Computed values

PET-OMAD-S (machine-learned potential) gives Sr3MgGe2 (Pn-3m) an ω_max(Γ) of the simulation cell of 155.1 cm^-1.
r²SCAN+D3(BJ) gives Na₄H₂O₂BrCl (Pm, No. 6) a static relative permittivity of 6.
optB88-vdW gives BaLaCoO₄ (I4mm, No. 107) a D(E) averaged from about 0.2 eV below to about 0.2 eV above EF of 0.405 states/eV per atom, a spin polarisation in the vicinity of the Fermi level of -71.56 % and a largest local magnetic moment (spin contribution) of 1.884 Bohr magnetons.
rVV10 predicts that Sc₂SSeTe (P2₁/m, No. 11) has a hole effective mass (harmonic mean over directions) of 0.363 mₑ, a VRH shear modulus G of 18.08 GPa, a Hill-averaged Young's modulus of 45.91 GPa and a ν_VRH of 0.270.
PET-OMat-S (machine-learned potential) predicts that TaNbWRu₃ (Pm, No. 6) (remark: without LO-TO splitting) has an ω_max(Γ) of 236 cm^-1.
HSE06+BSE predicts that K₃BiF₆ (R3, No. 146) has a binding energy of the lowest Q = 0 exciton of 2.119 eV, a lowest bright exciton energy of 4.163 eV and a refractive index n at 589 nm with electron-hole interaction of 1.617.
OFR2 predicts that InB3Sb4 (Cm) has a D(E) averaged from about 0.2 eV below to about 0.2 eV above EF of 0.091 states/eV per atom.
DFT-PBEsol predicts that ordered CaS₀.₂₅Se₀.₇₅ (P4/mmm, No. 123) (remark: without LO-TO splitting) has an ω_max(Γ) of 261 cm^-1.